| compound | space group | system | functional | mean radial displacement of the defect's first coordination shell (positive outward) [Å] | largest displacement magnitude among host-lattice atoms [Å] |
|---|---|---|---|---|---|
| W2MoGe2Si4 | Cm | neutral Si-site vacancy (next to 2 Ge, 3 Si and 5 W), cell size N_atoms = 27 | DFT-PBEsol | -0.031 | 0.144 |
| LiBSiO4 | I-4 | neutral B antisite on the Si site, cell size N_atoms = 35 | DFT-PBEsol | -0.153 | 0.158 |
| MgZnGe2O6 | R3 | neutral Ge-site vacancy (site 1 of 2), cell size N_atoms = 40 | DFT-PBE | 0.263 | 0.383 |
| MnZn4Te5 | Cm | neutral Mn antisite on the Te site (site 3 of 5), cell size N_atoms = 30 | DFT-PBE | -0.129 | 2.128 |